Computed values

[LDA] Zn5Mg2Te7 (Imm2, #44), neutral Mg vacancy (V_Mg), 28-atom supercell, referenced to the pure elements (remark: doubtful: it includes the strain energy of another functional's geometry): formation energy = 3.62 eV